First-principles data

crystal  symmetry  system  theory  mean density of states in a window of roughly ±0.4 eV centred on E_F [states/eV per atom]
BaBiO₃ (barium bismuthate)  #2  germanium substituting for bismuth (Ge_Bi) (site 2 of 2), 1 in 6  HISS+SOC  0.051
Ca₂Cu₃ZnGa₄ intermetallic  #115  -  r2SCAN+D3(BJ)-ATM+SOC  0.375
zirconium nickel copper silicide (ZrNiCuSi₂)  #119  niobium substituting for zirconium (Nb_Zr), 1 in 5  DFT-LDA  0.295
SnS (tin(II) sulfide)  #38  chlorine substituting for sulfur (Cl_S) (4-fold site), 1 in 12  r2SCAN+rVV10  0.147
La2Ni3PtSi4  P-4m2  -  HSE06 hybrid DFT  0.418
Zr2PtSi2  P4/mbm  Cu substituting for Pt, 1 in 6  r2SCAN+SOC  0.402
V₁₁Ru intermetallic  #12  manganese substituting for vanadium (Mn_V) (site 1 of 5), 1 in 22  HSE06 hybrid DFT  0.868
CaCuO2  P4/mmm  Sn substituting for Cu, 12.5% Sn  r2SCAN+SOC  0.113